Computed values

1. Hf2TiO6 (P42/mnm): a fit to the RPA's screening (on r2SCAN's bands) screening parameter 1.43 Å⁻¹